| crystal | space group | theory | result |
|---|---|---|---|
| Sr2Se3 | C2/c | r2SCAN+rVV10 shifted to the HSE06 gap | refractive index at long wavelengths 2.62; electronic permittivity 6.87; refractive index at 589 nm 3.07; birefringence at long wavelengths 0.996; birefringence at 589 nm 1.786; onset of direct absorption at 1 per μm 2.59 eV |
| In2IrMg6 | P-62m | r²SCAN | energy of formation -0.24 eV/atom |
| Bi2RuNiZr2 | I-42d | r²SCAN | mean Bader basin volume (Zr) 15.7 Å³; mean Bader basin volume (Ni) 17.1 Å³; mean Bader basin volume (Ru) 22.3 Å³; mean Bader basin volume (Bi) 27.9 Å³ |
| In2Ba3F12 | P4/mbm | r²SCAN | shear modulus 27.4 GPa; Young's modulus 72.1 GPa; Poisson ratio 0.32; density 5.61 g/cm³; hydrostatic bulk modulus 65.4 GPa; universal anisotropy index 0.12 |
| Hg2ReO5(OH) | Cm | r2SCAN+rVV10 | nearest neighbours (O–H) 1.01 Å; nearest neighbours (Re–O) 1.72 Å; nearest neighbours (Hg–O) 2.03 Å |
| Zn8Rh3 | C2/m | r²SCAN | mean Bader charge (Rh) -0.72 e; mean Bader charge (Zn) 0.27 e |
| Sc3As2Se | Immm | r²SCAN | width of hyperbolic range 0.00 eV; mean interband ε2 from 800 to 2500 nm 2.2 |
| Y2TiGaN | P4/mmm | r²SCAN | volume 19.0 Å³/atom |
| TbErP2O8 | I-4m2 | r²SCAN | hole mass (in the ab plane) 2.4 m_e; hole mass (along c) 8.3 m_e |
| C15H13BrN2 | P-1 | r2SCAN+rVV10 | energy of formation -0.02 eV/atom |
| Ag3Sc5 | P63/mcm | r²SCAN | wavelength (dip in reflectance) 490 nm; reflectance (dip in reflectance) 42 % |
| CuLi2At3 | Cc | r2SCAN+rVV10 | field gradient Vzz (Cu) -0.22 ×10²¹ V/m²; field gradient's asymmetry (Cu) 0.25; quadrupole coupling size (Cu) 1.18 MHz; highest NQR line (Cu) 0.596 MHz |
| FeLaGeSi | P21/m | r²SCAN | volume 19.1 Å³/atom |
| Al5Ni3La2 | Ibam | r²SCAN | net moment 0.02 μB/atom |
| BaGaAs | C2/m | r2SCAN+rVV10 | energy of formation -0.95 eV/atom |
| La3YPt4 | P-1 | r²SCAN | elastic constant (C45) -5.3 GPa; elastic constant (C46) -1.1 GPa; elastic constant (C56) -1.0 GPa |
| ZnIrTi2 | Cmcm | r²SCAN | volume 14.9 Å³/atom |
| LaV(PO4)2 | C2/m | r2SCAN+U shifted to the HSE06 gap | onset of direct absorption at 1 per μm 3.50 eV; calculated onset above band gap 0.26 eV; onset of direct absorption at 10 per μm 5.33 eV; direct absorption at 589 nm 0.00 per μm; efficiency of an ideal solar cell 0.5 μm thick by direct absorption 0.6 % |
| Fe2Ce5B6 | R-3m | r²SCAN | states at the Fermi level per eV per atom of its element (Ce 5d) 0.34; states at the Fermi level per eV per atom of its element (Ce 4f) 1.57; states at the Fermi level per eV per atom of its element (Fe 3d) 0.70; states at the Fermi level per eV per atom of its element (B 2p) 0.073 |
| C11H10N4 | P-1 | r2SCAN+rVV10 | hole mass (at 13° from [110]) 3.1 m_e; hole mass (at 23° from [1−10]) 7.2 m_e |
| RhSbS | Pca21 | r²SCAN | calculated least direct gap 1.40 eV; calculated band gap with spin-orbit coupling 1.04 eV |
| (NH4)2Mn(SO4)F3 | P21/c | r2SCAN+U+rVV10 | mean Bader charge (N) -1.17 e; mean Bader charge (H) 0.51 e; mean Bader charge (Mn) 2.01 e; mean Bader charge (S) 4.08 e; mean Bader charge (O) -1.41 e; mean Bader charge (F) -0.73 e |
| Cu2HfS3 | P21/m | HSE | calculated least direct gap 1.53 eV; calculated band gap with spin-orbit coupling 1.49 eV; calculated least direct gap with spin-orbit coupling 1.53 eV |
| HfTi3N4 | Cmmm | r²SCAN | electrons per atom (filled shells, Hf 5d) 2.3; band centre from the Fermi level (filled shells, Hf 5d) -5.16 eV; electrons per atom (filled shells, Ti 3d) 2.5; band centre from the Fermi level (filled shells, Ti 3d) -3.85 eV; electrons per atom (filled shells, N 2p) 4.2; band centre from the Fermi level (filled shells, N 2p) -5.57 eV |